r²SCAN gives orthorhombic MgBaS2 (#63) (remark: without LO-TO splitting) a top optical phonon of 411 cm-1.
PBEsol predicts that hexagonal Ni5Ta (#189) (uniaxial [0001] strain of -1.5%) (remark: without LO-TO splitting) has a top optical phonon of 314 cm-1.
rev-vdW-DF2 gives cubic In4AsBi3 (#215) (remark: without LO-TO splitting) a top optical phonon of 173 cm-1.
HSE06 predicts that epsilon-dititanium nitride (#136) (-3% (110) biaxial strain, out-of-plane dimension fixed) (remark: without LO-TO splitting) has a top optical phonon of 748 cm-1.
r²SCAN gives tetragonal K2TeBr4 (#139) (remark: without LO-TO splitting) a top optical phonon of 160 cm-1.
r2SCAN+D3(BJ) gives triclinic Bi3AsO4F4 (#1) (remark: without LO-TO splitting) a top optical phonon of 745 cm-1.
PBEsol gives monoclinic Tl2YScTe3S (#6) (remark: without LO-TO splitting) a top optical phonon of 248 cm-1.
PET-OMat-S (machine-learned potential) predicts that trigonal ScLiSSe (#156) (remark: without LO-TO splitting) has a top optical phonon of 379 cm-1.
PET-OMAD-S (machine-learned potential) predicts that trigonal Nb4Zr2C3 (#164) (remark: without LO-TO splitting) has a top optical phonon of 613 cm-1.
r²SCAN gives cubic CaZrO3 (Pm-3m) (remark: without LO-TO splitting) a top optical phonon of 609 cm-1.
PET-OMat-S+D3(BJ) (machine-learned potential) gives orthorhombic Al3W3Nb2TaTi3 (#44) (under biaxial strain of +1% in the (001) plane) (remark: without LO-TO splitting) a top optical phonon of 343 cm-1.
HSE06 predicts that monoclinic Zn3PbSe2Te2 (#8) (remark: without LO-TO splitting) has a top optical phonon of 213 cm-1.
MACE-MPA-0 (machine-learned potential) predicts that trigonal SnK2H6 (#164) (remark: without LO-TO splitting) has a top optical phonon of 1476 cm-1.
PBEsol predicts that cubic NiCo3 (#221) (at 6 GPa) (remark: without LO-TO splitting) has a top optical phonon of 276 cm-1.
HSE06 gives trigonal AuGeBi (#156) (remark: without LO-TO splitting) a top optical phonon of 167 cm-1.
HISS predicts that tetragonal GaNi2Co (#123) (remark: doubtful: the cell isn't fully relaxed; without LO-TO splitting) has a top optical phonon of 298 cm-1.